Compound & System & Method & Remark & Result \\
\hline
clean Mo(110) & surface Mo atom (bonded to 10 Mo, and to O of the adsorbate; 0.1 Å above the adsorbate-free surface's top heavy atom; one of 3 alike) beside reacted CO2 (split into O (on Mo) and CO (on Mo)), surface coverage 0.89 nm⁻² & r²SCAN ΔSCF on r²SCAN+rVV10 geometries & other products may be lower & core-level Mo 3d5/2 binding energy (from the Fermi level, calibrated to one measured line) 228.02 eV; core-level Mo 3d5/2 binding-energy shift (relative to the substrate's own line) 0.12 eV; initial-state part of the Mo 3d5/2 shift (relative to the substrate's own line) 0.28 eV; final-state (screening) part of the Mo 3d5/2 shift (relative to the substrate's own line) -0.16 eV \\
crystalline GaAs (F-43m) containing 6.25 C_As impurities per hundred As sites (1.4×10²¹ cm⁻³) & non-SOC calculation, ordered array of neutral impurities, host at its undoped r2SCAN lattice constants & LAK on r²SCAN geometries & not checked against measurements & energy of the conduction valley at L relative to the band edge (undoped host) 0.276 eV; change on doping in the energy of the conduction valley at L relative to the band edge 0.218 eV \\
amorphous In-Ga-Zn oxide (In:Ga:Zn = 2:1:1) & O atom (bonded to 2 In, 1 Ga and 1 Zn at 1.82 to 2.26 Å), defect-free, quenched sample 4 & LAK on r²SCAN geometries & such values missed their lab check; a learned potential made the glass & quadrupole coupling C_Q of ¹⁷O 4.36 MHz \\
Pnma Rh2Si(010) with a flat, clean surface & surface cell area 80 Å² & r2SCAN & not checked against measurements & fraction of reflected electrons that keep their in-plane wavevector 1; fraction of electrons reflected into another band 0.33 \\